Relaxed structures from a DFT study of an N vacancy near the interface of Si3N4 on GaN(1-100)

They can include metastable forms and reference structures, such as a clean host or a free molecule. Learned potentials proposed many of the starting structures, and made any amorphous part.

A periodic cell (Ga160H36N299Si100, net moment 1 μB), relaxed in HSE06:
595
Lattice="12.7344 10.3688 0 -12.7344 10.3688 0 -0.7444 -0.0573 24.4299" pbc="T T T"
Ga -8.07 12.835 0.278
Ga -4.981 12.974 0.443
Ga -1.786 2.44 0.531
Ga -1.81 12.807 0.527
Ga 4.681 12.77 0.451
Ga 7.785 12.954 0.454
N 4.558 14.825 0.528
N -11.302 9.61 0.616
N 1.437 9.605 0.631
Ga 1.492 2.537 0.662
N -5.04 4.601 0.7
N 1.364 4.59 0.711
N -1.891 9.686 0.693
N 10.848 9.691 0.692
Ga 1.473 12.873 0.654
N 1.284 14.934 0.699
N -5.131 14.994 0.711
N -1.895 4.457 0.766
N -8.002 9.685 0.831
N -1.938 14.828 0.757
Ga -8.187 7.746 0.924
Ga -1.897 7.72 0.928
Ga 1.286 7.694 0.925
Ga 4.527 7.71 0.943
N 4.738 9.661 0.856
Ga -1.903 18.093 0.929
Ga 1.277 18.054 0.905
Ga -5.025 7.716 0.955
Ga 7.707 7.724 0.96
N -4.976 9.66 0.968
N 7.773 9.661 0.975
N -0.177 1.929 1.55
Ga -0.192 10.335 1.517
Ga 12.548 10.34 1.516
N -3.418 12.325 1.535
N -0.198 12.289 1.547
N 9.344 12.321 1.543
N -6.53 12.395 1.53
Ga -9.689 10.363 1.62
N -9.613 12.337 1.581
N 3.098 12.289 1.608
N 6.252 12.351 1.578
Ga 2.948 15.499 1.573
Ga -3.454 5.139 1.74
Ga -0.27 5.146 1.693
Ga 2.965 5.219 1.707
Ga 3.038 10.326 1.651
Ga -3.389 10.384 1.727
Ga 9.358 10.384 1.735
Ga -3.497 15.512 1.738
Ga -0.306 15.511 1.689
Ga 6.104 15.494 1.682
N 2.911 17.451 1.748
Ga 6.031 5.189 1.765
N -6.633 7.063 1.829
N -0.316 7.101 1.846
N 2.887 7.144 1.836
Ga -6.532 10.448 1.765
Ga 6.217 10.412 1.794
N -0.323 17.471 1.844
N -3.454 7.079 1.871
N 6.109 7.114 1.866
N -3.461 17.45 1.875
Ga -0.208 2.547 3.434
Ga 3.028 2.57 3.441
N -0.208 9.725 3.422
Ga -3.406 12.932 3.438
Ga -0.218 12.915 3.429
Ga 3.021 12.931 3.448
Ga 9.341 12.931 3.444
Ga -6.57 12.955 3.431
N 2.967 14.886 3.439
N -0.207 20.093 3.418
N -3.431 4.502 3.549
N -0.24 4.5 3.516
N 2.953 4.52 3.521
N -9.755 9.712 3.457
N -3.383 9.721 3.545
N 2.979 9.725 3.5
Ga 6.181 12.942 3.453
N -3.439 14.873 3.547
N -0.248 14.866 3.51
N 6.126 14.882 3.507
Ga -6.608 7.761 3.608
Ga -3.426 7.757 3.641
Ga -0.257 7.765 3.62
Ga 2.932 7.771 3.632
Ga 6.127 7.777 3.648
Ga 9.307 7.757 3.646
N -6.573 9.729 3.563
N 6.166 9.735 3.599
N 9.356 9.721 3.552
N -6.604 14.889 3.566
Ga -0.258 18.133 3.614
Ga 2.937 18.113 3.559
N -1.795 1.933 4.389
N 1.403 1.937 4.366
Ga 1.35 5.153 4.445
Ga -11.355 10.353 4.374
Ga -8.182 10.359 4.433
Ga -1.777 10.352 4.418
Ga 1.369 10.361 4.39
Ga 10.965 10.352 4.421
N -8.144 12.309 4.407
N -4.988 12.31 4.396
N -1.805 12.302 4.385
N 1.392 12.312 4.37
N 4.592 12.315 4.417
N 7.763 12.311 4.411
Ga 1.368 15.514 4.399
Ga 4.533 15.53 4.426
Ga -1.827 5.148 4.46
Ga -5.022 5.16 4.46
Ga 4.535 5.168 4.472
N -8.212 7.117 4.487
N -5.027 7.113 4.521
N -1.836 7.105 4.53
N 1.338 7.11 4.51
N 4.526 7.122 4.523
N 7.714 7.116 4.54
Ga -4.98 10.362 4.458
Ga 4.555 10.369 4.458
Ga 7.767 10.365 4.476
Ga -5.012 15.534 4.485
Ga -1.829 15.516 4.456
N -1.834 17.473 4.53
N 1.353 17.475 4.476
Ga 1.386 2.562 6.236
N -11.358 9.707 6.222
N 1.372 9.712 6.237
Ga 1.383 12.937 6.236
Ga -1.799 2.559 6.256
N -5.014 4.522 6.29
N -1.825 4.51 6.296
N 1.371 4.515 6.282
N 4.55 4.527 6.302
Ga -1.832 7.745 6.342
Ga -8.195 7.758 6.312
Ga -5.017 7.755 6.337
Ga 1.353 7.753 6.326
Ga 4.542 7.763 6.343
N -8.19 9.715 6.261
N -4.986 9.711 6.274
N -1.785 9.705 6.259
N 4.545 9.72 6.283
N 7.754 9.713 6.29
N 10.952 9.703 6.261
Ga -8.162 12.945 6.261
Ga -4.99 12.94 6.261
Ga -1.804 12.928 6.253
Ga 7.75 12.943 6.269
Ga 4.572 12.951 6.265
N -5.008 14.887 6.308
N -1.824 14.878 6.293
N 1.379 14.889 6.252
N 4.55 14.901 6.27
Ga -1.827 18.112 6.342
Ga 1.363 18.115 6.298
Ga 7.724 7.758 6.353
N -0.198 1.922 7.186
Ga -3.425 5.147 7.224
Ga -0.225 5.139 7.209
Ga 2.96 5.16 7.221
Ga 6.141 5.165 7.237
N -6.61 7.121 7.241
N -3.432 7.101 7.244
N -0.235 7.096 7.23
N 2.945 7.116 7.235
Ga -12.927 10.336 7.185
Ga -3.385 10.342 7.168
Ga -0.2 10.34 7.191
Ga 9.357 10.343 7.175
Ga -9.784 10.351 7.173
Ga -6.588 10.359 7.161
Ga 2.947 10.357 7.184
Ga 6.151 10.364 7.172
N -9.761 12.307 7.184
N -6.579 12.314 7.207
N -3.393 12.296 7.188
N -0.202 12.294 7.186
N 2.971 12.312 7.186
N 6.157 12.318 7.211
N 9.346 12.298 7.193
Ga -3.417 15.514 7.232
Ga -0.216 15.508 7.193
Ga 2.963 15.53 7.203
Ga 6.135 15.536 7.222
N -0.224 17.465 7.217
N 2.949 17.484 7.219
N 6.131 7.12 7.257
N -3.423 17.468 7.251
Ga -0.192 2.536 9.049
Ga -3.389 2.556 9.049
N -0.215 4.488 9.042
Ga -9.783 7.758 9.044
N -9.774 9.714 9.006
N -6.584 9.728 8.972
N -3.392 9.684 8.979
N -0.185 9.686 9.027
N 2.958 9.717 9.015
N 6.152 9.73 8.982
N 9.346 9.684 8.985
Ga -3.39 12.923 9.046
Ga -0.194 12.907 9.048
Ga -9.754 12.954 9.034
Ga 2.98 12.957 9.034
N -0.21 14.859 9.031
Ga -0.241 18.095 9.042
N -0.181 20.053 9.022
N -3.443 4.504 9.064
N 2.98 4.534 9.063
Ga -3.452 7.729 9.076
Ga -0.249 7.729 9.052
Ga -6.604 7.772 9.073
Ga 2.949 7.76 9.056
Ga 6.134 7.774 9.085
Ga -6.572 12.963 9.065
Ga 6.162 12.966 9.067
N -6.588 14.906 9.072
N -3.438 14.871 9.069
N 2.982 14.906 9.05
N 6.143 14.909 9.06
Ga -3.445 18.097 9.082
N -1.849 7.05 9.944
Ga -1.803 10.292 9.909
Ga 10.937 10.291 9.909
Ga -8.168 10.402 9.869
Ga -4.98 10.352 9.87
Ga 4.566 10.405 9.874
Ga 7.758 10.355 9.874
N -1.84 17.418 9.941
N 1.352 17.464 9.947
N -1.787 1.878 9.969
N 1.417 1.909 9.991
Ga -1.829 5.096 9.954
Ga 1.373 5.135 9.968
Ga -5.027 5.158 10.043
Ga 4.575 5.177 10.019
N -8.202 7.131 9.982
N -5.043 7.109 10.037
N 1.346 7.096 9.952
N 4.533 7.131 9.987
N 7.697 7.108 10.042
Ga -11.336 10.323 9.99
Ga 1.394 10.326 9.994
N -1.788 12.247 9.968
N -4.973 12.316 9.995
N 1.416 12.281 9.992
N 7.761 12.318 9.996
N -8.181 12.361 10.006
N 4.553 12.365 10.008
Ga -5.022 15.525 10.048
Ga -1.821 15.464 9.953
Ga 1.377 15.503 9.962
Ga 4.574 15.547 10.014
N -4.977 9.685 11.636
N 7.76 9.686 11.639
N -8.119 9.779 11.64
N 4.614 9.781 11.644
N -1.79 9.588 11.688
N 10.95 9.587 11.689
Ga -1.761 2.459 11.827
Ga 1.458 2.524 11.835
N -1.837 4.401 11.757
N 1.403 4.469 11.789
Ga -1.905 7.645 11.767
Ga 1.293 7.736 11.757
Ga -8.249 7.823 11.784
Ga 4.485 7.825 11.786
Ga -1.76 12.827 11.827
Ga 1.458 12.893 11.838
N -1.831 14.769 11.756
N 1.406 14.837 11.786
Ga -1.897 18.012 11.764
Ga 1.298 18.102 11.754
N -5.078 4.549 11.906
N 4.609 4.617 11.883
Ga -5.083 7.763 11.896
Ga 7.656 7.764 11.898
N -11.3 9.691 11.853
N 1.432 9.693 11.856
Ga -8.168 13.039 11.87
Ga -4.936 12.963 11.858
Ga 4.565 13.041 11.874
Ga 7.798 12.965 11.859
N -5.073 14.916 11.908
N 4.609 14.988 11.881
Ga -6.509 10.414 12.544
Ga 6.227 10.416 12.543
N -0.304 6.964 12.638
Ga -3.377 10.146 12.619
Ga 9.361 10.146 12.62
N -6.561 12.335 12.645
N 6.173 12.337 12.647
N -0.298 17.329 12.636
Ga -0.238 4.963 12.71
N 2.853 7.1 12.703
Ga -12.961 10.246 12.746
Ga -0.231 10.246 12.747
Ga -0.234 15.328 12.713
N 2.856 17.468 12.705
N -0.097 1.852 12.75
Ga -3.405 4.958 12.791
Ga 2.943 5.166 12.762
N -3.467 6.941 12.768
Ga -9.596 10.331 12.764
Ga 3.137 10.334 12.768
N -3.352 12.105 12.789
N 9.382 12.105 12.788
N -0.096 12.22 12.753
Ga -3.4 15.326 12.791
Ga 2.944 15.534 12.765
N -3.46 17.31 12.764
N -6.733 7.371 12.934
N 6.003 7.371 12.931
Ga -6.615 5.301 13.041
Ga 6.122 5.299 13.038
N -9.7 12.295 12.976
N 3.033 12.297 12.982
H -6.569 12.513 13.65
H 6.166 12.512 13.651
N -8.888 9.163 14.136
N 3.845 9.161 14.137
H -0.768 9.87 14.137
H -0.757 20.243 14.14
Si -10.059 7.978 14.23
Si 2.671 7.979 14.227
N -3.772 9.196 14.202
N 8.967 9.194 14.203
N -0.312 4.044 14.349
Si -0.3 7.424 14.305
Si 5.458 8.55 14.347
Si -0.293 17.785 14.303
N -3.438 3.879 14.372
N 3.171 4.344 14.411
Si -3.459 7.54 14.445
Si -7.276 8.552 14.352
N -6.361 9.968 14.37
N 6.374 9.966 14.367
N -3.429 14.248 14.372
N -0.307 14.411 14.355
N 3.172 14.714 14.415
Si -3.452 17.907 14.441
Si -3.153 2.19 14.508
Si -0.105 2.384 14.456
Si -3.15 12.558 14.509
Si -0.103 12.751 14.46
N 1.059 8.448 14.618
Si -9.823 13.031 14.645
N 1.062 18.812 14.618
Si 2.911 13.032 14.653
N -1.856 7.51 14.966
N -6.713 15.363 14.983
N 6.018 15.366 14.99
N -1.849 17.875 14.964
N -1.567 1.775 15.118
N -1.565 12.142 15.121
Si -4.854 10.039 15.184
Si 7.88 10.035 15.181
N 1.402 2.141 15.389
N 0.282 6.291 15.429
N 1.402 12.513 15.399
N 0.29 16.653 15.428
H -1.561 0.855 15.538
Si 4.479 4.42 15.518
N -4.315 6.317 15.489
H -1.559 11.222 15.542
Si 4.477 14.791 15.527
N -4.308 16.684 15.481
N -4.145 11.595 15.627
N 8.585 11.592 15.624
N 2.875 7.141 15.685
N 5.578 7.571 15.742
N 2.881 17.517 15.693
Si -0.371 4.826 15.846
N -7.157 7.576 15.753
N -8.464 13.022 15.802
N 4.268 13.024 15.811
Si -3.561 4.678 15.856
H -1.799 7.274 15.949
Si -3.552 15.048 15.855
Si -0.362 15.19 15.855
H -1.794 17.64 15.946
Si -5.977 6.304 16.031
Si 6.765 6.303 16.021
Si 1.276 7.447 16.098
Si 1.279 17.812 16.098
N -1.965 4.852 16.514
N -5.035 9.041 16.543
N 7.695 9.035 16.538
H -5.401 13.879 16.453
H 7.321 13.886 16.471
N -1.958 15.218 16.519
Si -8.534 7.114 16.694
Si 4.199 7.113 16.678
H -6.008 8.783 16.674
H 6.721 8.783 16.67
N -4.483 3.551 16.883
N -10.517 10.466 16.901
N 2.217 10.477 16.914
N -4.477 13.922 16.88
N 4.268 5.371 16.976
N 4.27 15.741 16.987
Si 1.613 1.742 17.129
H 1.566 4.859 17.118
Si 1.613 12.121 17.144
H 1.572 15.232 17.129
N 0.629 4.489 17.225
N 0.634 14.864 17.242
Si -4.079 12.246 17.296
Si 8.646 12.24 17.292
Si -8.318 12.606 17.465
Si 4.418 12.61 17.476
N 0.799 8.017 17.578
H -2.826 9.78 17.591
H 9.901 9.767 17.596
N 0.793 18.382 17.575
N 6.623 6.249 17.872
N -6.126 6.257 17.893
Si -4.203 9.466 17.948
Si 8.522 9.456 17.948
Si -11.703 9.712 17.865
Si 1.039 9.716 17.881
N -0.698 20.301 17.946
N -0.69 9.938 17.96
N -7.959 10.965 18.018
N 4.778 10.969 18.031
Si -1.874 5.33 18.126
N -8.889 8.096 18.081
N 3.844 8.103 18.059
Si -9.31 9.838 18.1
Si 3.428 9.844 18.101
N -9.895 12.881 18.13
N 2.842 12.889 18.142
Si -1.871 15.697 18.131
Si 5.384 5.089 18.228
N -7.126 13.657 18.24
N 5.619 13.657 18.24
N 0.227 1.978 18.255
N -2.644 2.1 18.278
N -1.818 7.022 18.32
N -4.999 11.034 18.297
N 7.729 11.025 18.299
N 0.235 12.359 18.277
N -2.637 12.473 18.291
Si 5.374 15.457 18.253
N -1.829 17.391 18.316
Si -0.645 8.203 18.485
Si -0.654 18.57 18.475
Si -1.244 1.033 18.704
Si 0.35 3.673 18.701
Si -1.234 11.408 18.721
Si 0.366 14.058 18.732
H 2.358 6.168 18.841
H 2.342 16.545 18.844
N -3.401 5.125 18.979
N -4.267 8.07 18.957
N 8.45 8.062 18.956
Si -6.531 10.648 19.012
Si 6.202 10.634 19.027
N -3.401 15.49 18.98
N -1.168 4.198 19.234
N -10.646 9.838 19.241
N -1.162 14.577 19.25
Si -5.871 7.507 19.266
Si 6.845 7.492 19.271
N 2.103 9.83 19.252
Si -2.78 3.506 19.409
Si -3.194 6.833 19.395
Si 3.427 7.007 19.385
N -6.685 9.008 19.399
N 6.031 8.993 19.405
Si -2.774 13.878 19.422
Si -3.204 17.2 19.39
Si 3.418 17.358 19.406
N 4.801 5.894 19.673
N 4.765 16.217 19.71
Si 2.752 2.882 19.845
N 1.542 4.141 19.889
H -5.219 4.338 19.898
Si 5.796 13.132 19.908
Si -6.964 13.155 19.915
Si 2.756 13.251 19.861
N 1.565 14.532 19.921
H -5.221 14.696 19.875
N -0.129 8.365 20.09
H -7.377 8.933 20.138
H 5.331 8.922 20.138
N -0.148 18.731 20.082
N -1.676 10.822 20.376
N 11.051 10.826 20.362
Si -11.252 8.92 20.523
Si 1.51 8.901 20.54
N 6.011 11.534 20.509
N -6.746 11.551 20.491
N 4.313 13.633 20.502
N -8.444 13.691 20.501
N -5.781 14.212 20.579
N 6.966 14.193 20.589
N -9.928 7.808 20.808
N 2.842 7.806 20.809
N -3.276 2.821 20.937
H -0.644 3.328 20.95
N -3.289 13.2 20.948
N -2.742 6.879 21.011
N -5.837 7.213 20.99
N 6.891 7.216 21.004
N -10.599 12.168 20.994
N 2.113 12.175 20.999
H -0.654 13.704 20.983
N -2.775 17.247 21.012
Si 4.772 4.867 21.079
Si 4.773 15.163 21.112
H -2.022 6.182 21.206
Si -0.833 9.507 21.18
H -2.069 16.538 21.224
Si -0.862 19.872 21.167
H -5.759 6.25 21.275
H -5.61 16.644 21.287
Si 1.711 4.96 21.411
H -9.909 11.547 21.395
H 2.767 11.498 21.362
Si 1.743 15.324 21.476
Si -2.104 1.703 21.56
N -0.617 2.522 21.564
Si -2.121 12.069 21.567
N -0.639 12.885 21.579
N 3.318 5.337 21.801
N -12.043 9.777 21.809
N 0.729 9.762 21.821
Si -4.731 13.604 21.882
Si 8.027 13.586 21.883
N 3.344 15.574 21.884
Si 0.981 2.296 22.148
Si 0.961 12.657 22.163
N 1.094 6.351 22.289
Si -6.846 11.352 22.271
Si 5.877 11.364 22.298
Si -2.931 7.817 22.389
Si -5.778 8.246 22.432
Si 6.935 8.263 22.438
N 1.15 16.729 22.365
Si -2.962 18.192 22.387
H -1.145 3.861 22.504
Si 2.654 7.236 22.468
N -1.742 9.056 22.537
H -1.192 14.257 22.49
Si 2.614 17.783 22.497
N -1.765 19.422 22.525
N -4.205 9.014 22.643
N -6.978 9.559 22.649
N 1.266 3.898 22.654
N 8.509 9.027 22.654
N 5.738 9.573 22.662
N 1.205 14.261 22.671
N -7.199 15.202 22.659
N 5.582 15.212 22.681
N -4.276 4.583 22.867
N -1.257 4.799 22.907
N -5.637 12.465 22.897
N 7.108 12.461 22.909
N -4.333 14.973 22.879
N -1.305 15.201 22.879
N 2.718 9.042 23.135
N -10.055 9.146 23.097
N -8.316 11.57 23.23
N -2.61 11.681 23.201
N 10.141 11.685 23.196
N 4.417 11.59 23.303
Si 3.969 5.019 23.427
Si 0.362 5.171 23.426
Si -2.896 10.01 23.387
Si 1.264 10.019 23.397
Si 9.832 10.016 23.387
Si -11.512 10.065 23.384
Si 0.316 15.54 23.432
Si 4.076 15.648 23.435
Si -5.734 5.32 23.522
Si -8.548 9.881 23.5
Si 4.176 9.881 23.527
Si -5.808 15.705 23.528
Si -2.768 5.141 23.589
N -5.827 7.017 23.642
N 6.845 7.034 23.645
N -11.681 11.747 23.566
N 1.067 11.713 23.566
Si -2.813 15.523 23.586
N -2.818 6.805 23.73
N -8.99 6.91 23.678
N -2.863 17.186 23.733
N 3.558 6.636 23.835
H 0.105 6.817 24.077
H 0.005 17.185 24.078
H -5.768 9.851 24.411
H 6.967 9.862 24.422
